First-principles data

F₆HgI₂Si (11̄0) [P1̄, triclinic]
functional: r²SCAN
E_surf: 0.12 J m-2